| formula | case | functional | remark | energy change on ligand uptake [eV] |
|---|---|---|---|---|
| F-terminated m-HfO2(-111) (18.3 F nm⁻²) | reaction HfCl2* + F* + HCl(g) → HfCl3* + HF(g) at a top Hf atom (originally bonded to 6 F; already out on the surface, 6.3 Å from its lattice site), restructured surface, 1.31 nm² supercell | RPBE//r2SCAN+rVV10 | not checked against measurements; the surface has many rebuilt forms, and lower ones may exist; the surface is metastable, as it has a lower form | 0.36 |